First-principles data

[r2SCAN+rVV10] La₆Sn₂Te₃Se (C2/m): formation energy = -1.65 eV/atom
[r2SCAN] Hf₃Zr₃CoAs₂ (P6̄2m): states at Fermi level with spin-orbit coupling = 0.68 per eV per atom
[r2SCAN+U+rVV10] MoS2Br12 (C2/m): nearest neighbours (S–Br) = 2.23 Å, nearest neighbours (Mo–Br) = 2.54 Å
[r2SCAN+rVV10] GaSI (Pca2₁): quadrupole coupling size (S) = 17.2 MHz, highest NQR line (S) = 8.64 MHz, field gradient Vzz (I) = 71.6 ×10²¹ V/m², field gradient's asymmetry (I) = 0.03, quadrupole coupling size (I) = 1191 MHz, highest NQR line (I) = 357 MHz
[r2SCAN] FePd₁₂Cu₆ (R3̄): field gradient Vzz (Fe) = -0.18 ×10²¹ V/m², field gradient's asymmetry (Fe) = 0.00, field gradient Vzz (Cu) = 0.57 ×10²¹ V/m², field gradient's asymmetry (Cu) = 0.80, quadrupole coupling size (Cu) = 3.04 MHz, highest NQR line (Cu) = 1.68 MHz
[r2SCAN] Y₆PtSn₂ (P6̄2m), 119Sn Mössbauer spectrum: isomer shift against CaSnO3 or SnO2 (Sn) = 1.78 mm/s, quadrupole splitting (Sn) = -0.59 mm/s, field gradient Vzz (Sn) = 7.10 ×10²¹ V/m², field gradient's asymmetry (Sn) = 0.00
[r2SCAN] Pd₃BBi (Pm3̄m): states at the Fermi level = 0.46 per eV per atom
[r2SCAN] ScTi (Pmmn): states at the Fermi level = 0.92 per eV per atom